DFT results

* Nb3V2O6 in R3: r2SCAN+U volume 11.7 A^3/atom
* Mo2SiSe2S4 in P2_1/m: HSE calculated lowest direct bandgap 0.89 eV
* ThRu4Sb12 in Im-3: r²SCAN crystal density 8.61 g/cm^3, E_compound − E_competing phases -11 meV/atom, atomization energy per atom 4.00 eV per atom
* ordered K0.5Na0.5NiO2 in P1: r2SCAN+U E_form -1.25 eV per atom